Computed values

1. InGaZnO4 in #10, native Ga interstitial, with its cations ordered, net spin 1 μB at charge +2 and 0 μB at charge +1, in a metastable form at charge +2: r2SCAN meta-GGA (remark: one charge is never the lowest (negative U); the same atoms are lower as another defect; from an extrapolated curve; such values missed their lab check) relaxation energy (charge +1, from the geometry of charge +2) 0.52 eV, Huang Rhys factor (charge +1, from the geometry of charge +2) 11
2. β-Si3N4 in P63/m, vacancy of N, on the N site with 3 Si neighbours at a mean 1.74 Å, net spin 1 μB at charge -2 and 0 μB at charge -3: r2SCAN meta-GGA (remark: a lower electronic state was found; such values missed their lab check) relaxation energy (charge -2, from the geometry of charge -3) 1.00 eV, Huang Rhys factor (charge -2, from the geometry of charge -3) 18, effective phonon energy (charge -2, along the -2/-3 configuration coordinate) 49 meV, relaxation energy (charge -3, from the geometry of charge -2) 0.86 eV, Huang Rhys factor (charge -3, from the geometry of charge -2) 15, effective phonon energy (charge -3, along the -2/-3 configuration coordinate) 49 meV
3. wurtzite GaN in #186, complex formed by a Mn substitutional on Ga and a vacant Ga site, net spin 4 μB at charge +1 and 5 μB at charge 0: r2SCAN meta-GGA (remark: the spin is unsure; a lower electronic state was found; such values missed their lab check) relaxation energy (charge +1, from the geometry of charge 0) 0.60 eV, Huang Rhys factor (charge +1, from the geometry of charge 0) 11, effective phonon energy (charge +1, along the +1/0 configuration coordinate) 50 meV, relaxation energy (charge 0, from the geometry of charge +1) 0.67 eV, Huang Rhys factor (charge 0, from the geometry of charge +1) 12, effective phonon energy (charge 0, along the +1/0 configuration coordinate) 49 meV
4. 4H-SiC in #186, complex formed by a vacant Si site and a vacant Si site, on the quasi-cubic site of Si and the quasi-cubic site of Si, net spin 3 μB at charge -1 and 4 μB at charge -2: HISS (remark: the same atoms are lower as another defect; the spin is unsure; the pair isn't bound at some charges; such values missed their lab check) relaxation energy (charge -1, from the geometry of charge -2) 0.17 eV
5. zinc-blende SiGe in F-43m, interstitial Co, an ordered alloy, net spin 2 μB at charge +1 and 3 μB at charge 0: DD-r2SCAN (remark: such values missed their lab check) relaxation energy (charge +1, from the geometry of charge 0) 0.01 eV, Huang Rhys factor (charge +1, from the geometry of charge 0) 0.44, effective phonon energy (charge +1, along the +1/0 configuration coordinate) 31 meV, relaxation energy (charge 0, from the geometry of charge +1) 0.01 eV, Huang Rhys factor (charge 0, from the geometry of charge +1) 0.43, effective phonon energy (charge 0, along the +1/0 configuration coordinate) 30 meV
6. α-Al2O3, Cd substitutional on Al, net spin 1 μB at charge 0 and 0 μB at charge -1: r2SCAN meta-GGA (remark: such values missed their lab check) relaxation energy (charge 0, from the geometry of charge -1) 0.69 eV, Huang Rhys factor (charge 0, from the geometry of charge -1) 12, effective phonon energy (charge 0, along the 0/-1 configuration coordinate) 33 meV, relaxation energy (charge -1, from the geometry of charge 0) 0.81 eV, Huang Rhys factor (charge -1, from the geometry of charge 0) 15, effective phonon energy (charge -1, along the 0/-1 configuration coordinate) 36 meV
7. ordered Hf0.5Zr0.5O2 in #7, Pt substitutional on Hf, net spin 1 μB at charge -5 and 0 μB at charge -6: DD-r2SCAN (remark: it has rearranged away from the named sites; one charge is never the lowest (negative U); an unsure charge correction; such values missed their lab check) relaxation energy (charge -5, from the geometry of charge -6) 1.06 eV, Huang Rhys factor (charge -5, from the geometry of charge -6) 36, effective phonon energy (charge -5, along the -5/-6 configuration coordinate) 24 meV, relaxation energy (charge -6, from the geometry of charge -5) 1.11 eV, Huang Rhys factor (charge -6, from the geometry of charge -5) 38, effective phonon energy (charge -6, along the -5/-6 configuration coordinate) 24 meV
8. α-quartz SiO2 in P3221, S on O's site next to a vacancy of O, net spin 1 μB at charge -1 and 0 μB at charge -2, in a metastable form at charge -2: r2SCAN meta-GGA (remark: the same atoms are lower as another defect; one charge would lose its carrier to a band; from an extrapolated curve; such values missed their lab check) relaxation energy (charge -2, from the geometry of charge -1) 1.35 eV, Huang Rhys factor (charge -2, from the geometry of charge -1) 29
9. ordered InAs0.25P0.75 in #215, Sn substitutional on P, an ordered alloy: r2SCAN+rVV10 with HSE06 band edges (remark: unreliable, as a larger cell changes the relaxation energy greatly; this method missed its lab check on levels) relaxation energy (electron capture at charge 0) 0.23 eV, mean phonon energy (electron capture at charge 0) 20 meV
10. bixbyite In2O3 in Ia-3, Fe on In's site, on the In site with 6 O neighbours at a mean 2.18 Å, net spin 3 μB at charge +2 and 4 μB at charge +1, in a metastable form at charge +1: r2SCAN meta-GGA (remark: a lower electronic state was found; from an extrapolated curve; such values missed their lab check) relaxation energy (charge +2, from the geometry of charge +1) 0.80 eV, Huang Rhys factor (charge +2, from the geometry of charge +1) 21
11. monoclinic HfO2 in P21/c, Se on O's site, on the O site with 3 Hf neighbours at a mean 2.08 Å, net spin 1 μB at charge +1 and 0 μB at charge 0: DD-r2SCAN (remark: it has rearranged away from the named sites; one charge is never the lowest (negative U); such values missed their lab check) relaxation energy (charge +1, from the geometry of charge 0) 1.04 eV, Huang Rhys factor (charge +1, from the geometry of charge 0) 33, effective phonon energy (charge +1, along the +1/0 configuration coordinate) 26 meV, relaxation energy (charge 0, from the geometry of charge +1) 1.30 eV, Huang Rhys factor (charge 0, from the geometry of charge +1) 39, effective phonon energy (charge 0, along the +1/0 configuration coordinate) 28 meV
12. wurtzite AlN in #186, Ge substitutional on N, net spin 0 μB at charge +5 and 1 μB at charge +4: HISS (remark: one charge is never the lowest (negative U); an unsure charge correction; such values missed their lab check) relaxation energy (charge +5, from the geometry of charge +4) 1.96 eV, relaxation energy (charge +4, from the geometry of charge +5) 1.69 eV
13. hafnon (HfSiO4), vacant Si site, net spin 1 μB at charge -3 and 0 μB at charge -4, in a metastable form at charge -4: r2SCAN meta-GGA (remark: one charge is never the lowest (negative U); such values missed their lab check) relaxation energy (charge -3, from the geometry of charge -4) 0.99 eV, Huang Rhys factor (charge -3, from the geometry of charge -4) 34, effective phonon energy (charge -3, along the -3/-4 configuration coordinate) 22 meV, relaxation energy (charge -4, from the geometry of charge -3) 1.51 eV, Huang Rhys factor (charge -4, from the geometry of charge -3) 54, effective phonon energy (charge -4, along the -3/-4 configuration coordinate) 24 meV
14. diamond-cubic Ge in #227, complex formed by a Sn substitutional and a H interstitial defect, net spin 1 μB at charge 0 and 0 μB at charge -1: DD-r2SCAN (remark: one charge is never the lowest (negative U); such values missed their lab check) relaxation energy (charge 0, from the geometry of charge -1) 0.09 eV, Huang Rhys factor (charge 0, from the geometry of charge -1) 7.5, effective phonon energy (charge 0, along the 0/-1 configuration coordinate) 12 meV, relaxation energy (charge -1, from the geometry of charge 0) 0.10 eV, Huang Rhys factor (charge -1, from the geometry of charge 0) 8.0, effective phonon energy (charge -1, along the 0/-1 configuration coordinate) 13 meV
15. diamond cubic Si, Ta interstitial defect, net spin 1 μB at charge 0 and 0 μB at charge -1: DD-r2SCAN (remark: such values missed their lab check) relaxation energy (charge 0, from the geometry of charge -1) 0.08 eV, Huang Rhys factor (charge 0, from the geometry of charge -1) 3.1, effective phonon energy (charge 0, along the 0/-1 configuration coordinate) 25 meV, relaxation energy (charge -1, from the geometry of charge 0) 0.07 eV, Huang Rhys factor (charge -1, from the geometry of charge 0) 2.7, effective phonon energy (charge -1, along the 0/-1 configuration coordinate) 26 meV
16. monoclinic Ga2O3, vacant Ga site, on the Ga site with 4 O neighbours at a mean 1.84 Å, net spin 1 μB at charge -2 and 0 μB at charge -3, in a metastable form at charge -2: HSE06 hybrid DFT (remark: one charge is never the lowest (negative U); such values missed their lab check) relaxation energy (charge -2, from the geometry of charge -3) 0.92 eV, Huang Rhys factor (charge -2, from the geometry of charge -3) 24, effective phonon energy (charge -2, along the -2/-3 configuration coordinate) 31 meV, relaxation energy (charge -3, from the geometry of charge -2) 1.44 eV, Huang Rhys factor (charge -3, from the geometry of charge -2) 37, effective phonon energy (charge -3, along the -2/-3 configuration coordinate) 35 meV
17. monoclinic ZrO2 in #14, Te substitutional on O, on the O site with 4 Zr neighbours at a mean 2.21 Å, net spin 0 μB at charge +4 and 1 μB at charge +3: HSE06 hybrid DFT (remark: it has rearranged away from the named sites; one charge is never the lowest (negative U); an unsure charge correction; such values missed their lab check) relaxation energy (charge +4, from the geometry of charge +3) 1.53 eV, Huang Rhys factor (charge +4, from the geometry of charge +3) 42, effective phonon energy (charge +4, along the +4/+3 configuration coordinate) 32 meV, relaxation energy (charge +3, from the geometry of charge +4) 1.31 eV, Huang Rhys factor (charge +3, from the geometry of charge +4) 43, effective phonon energy (charge +3, along the +4/+3 configuration coordinate) 26 meV
18. diamond (C), vacancy, net spin 0 μB at charge +2 and 1 μB at charge +1: HISS (remark: such values missed their lab check) relaxation energy (charge +2, from the geometry of charge +1) 0.13 eV, Huang Rhys factor (charge +2, from the geometry of charge +1) 1.2, effective phonon energy (charge +2, along the +2/+1 configuration coordinate) 105 meV, relaxation energy (charge +1, from the geometry of charge +2) 0.13 eV, Huang Rhys factor (charge +1, from the geometry of charge +2) 1.2, effective phonon energy (charge +1, along the +2/+1 configuration coordinate) 106 meV
19. CdI2-type HfS2, Ge substitutional on S: r2SCAN+rVV10 with HSE06 band edges (remark: unreliable, as a larger cell changes the relaxation energy greatly) relaxation energy (hole capture at charge 0) 0.49 eV, mean phonon energy (hole capture at charge 0) 20 meV
20. zinc-blende AlAs in F-43m, Co on Al's site, net spin 2 μB at charge 0 and 3 μB at charge -1: DD-r2SCAN (remark: such values missed their lab check) relaxation energy (charge 0, from the geometry of charge -1) 0.10 eV, Huang Rhys factor (charge 0, from the geometry of charge -1) 4.3, effective phonon energy (charge 0, along the 0/-1 configuration coordinate) 20 meV, relaxation energy (charge -1, from the geometry of charge 0) 0.14 eV, Huang Rhys factor (charge -1, from the geometry of charge 0) 5.7, effective phonon energy (charge -1, along the 0/-1 configuration coordinate) 22 meV